First-principles data

Task: estimate the r²SCAN+rVV10 result for Cs6Au2HCl3 [C2/m].
Answer: electron density-of-states effective mass 0.50 m_0, effective density of states in the conduction band at room temperature 8.8e+18 cm^-3, energy separation to the next conduction band 0.43 eV, effective hole mass 42 m_0, density of states effective mass of holes 14 m_0 and VB effective density of states at room temperature 1.2e+21 cm^-3

Task: estimate the r²SCAN+rVV10 result for RbAuH2F8 [C2/m].
Answer: nearest-neighbour H–F distance 0.95 Å, nearest-neighbour Au–F distance 1.91 Å and nearest-neighbour Rb–F distance 2.86 Å